short-circuited Pt/BaTiO₃/Pt heterostructure (tetragonal P4mm film, all layers (001)-oriented), 17 cation planes thick, ending in TiO2, fcc Pt strained to fit the film, abrupt single-domain model, with Nb in place of all the outermost cations at its top interface, polarized toward the top interface, reached by spontaneous reversal from the opposite polarity by RPBE on r2SCAN+rVV10 geometries (remark: not checked against measurements; carriers spilled into the film in r2SCAN+rVV10, so barriers and fields reflect a pinned band edge, not the interface in the reference capacitor) => shift of the top interface's electron barrier from the stoichiometric interface's (with the stoichiometric capacitor polarized the opposite way) 0.30 eV
vitreous As₂Se₃, reaction As-Se + HCl → As-Cl + H-Se of one molecule with one As-Se bond, for one 2.42 Å As–Se bond chosen for its low-energy transition state, attacked As coordinated by 3 Se, leaving Se by 2 As, As–Se–As angle 105° by r2SCAN on r2SCAN+rVV10 geometries (remark: barely checked against measurements; a learned potential made the glass; probably about 0.2 eV too low, to judge by coupled cluster on molecules; the attacked bond doesn't fully break) => transition-state energy (relative to the free gas and the empty glass) 0.59 eV, activation barrier (from the molecule's lowest state beside the bond) 0.67 eV